Computed values

* wurtzite AlN (P63mc), Ir on Al's site, charge -2, spin 1, about C3v symmetry, nucleus: Al with 4 N at 1.84 to 1.92 Å, 2.76 Å from the atom with the most spin, mean of 3 alike: HSE (remark: the isotropic part lacks core polarization) aluminum-27 A-tensor principal value closest to zero 0.18 MHz, principal ²⁷Al hyperfine coupling of second-largest magnitude -1.15 MHz, ²⁷Al principal hyperfine constant A_ii (largest in magnitude) -2.10 MHz
* alpha-aluminum oxide, C atom occupying an O lattice site next to an Y atom occupying an Al lattice site (CO–YAl), charge +1, spin 1/2, about C1 symmetry, nucleus: Al with 5 O at 1.86 to 1.99 Å and 1 C at 2.10 Å, 2.1 Å from the atom with the most spin: HSE (remark: a lower, rearranged state exists; the isotropic part lacks core polarization) aluminum-27 A-tensor principal value closest to zero 31.4 MHz, principal ²⁷Al hyperfine coupling of second-largest magnitude 31.9 MHz, ²⁷Al principal hyperfine constant A_ii (largest in magnitude) 51.8 MHz